- MoReS2Te2 (space group Pm, monoclinic), under 4 GPa: PBE+D3(BJ) longest distance from Re to its first shell of neighbours 2.823 Å, change in volume -6.254 %
- ReMoO5 (space group Cc, monoclinic), under 2 GPa: DFT (PBE) longest distance from Re to its first shell of neighbours 2.058 Å, change in volume -1.311 %
- W3Re (space group Immm), +1.5% uniaxial strain along [001]: DFT (PBEsol) longest distance from Re to its first shell of neighbours 2.762 Å, mean transverse strain -0.425 %
- Zr4V4W3Re (space group C2/m), -2% uniaxial strain along [100]: DFT (PBE) longest distance from Re to its first shell of neighbours 2.636 Å, mean transverse strain 0.772 %
- Re3B (space group Cmcm), -0.75% biaxial strain in the (001) plane: DFT (r2SCAN) longest distance from Re to its first shell of neighbours 2.233 Å, strain normal to the (001) plane 0.817 %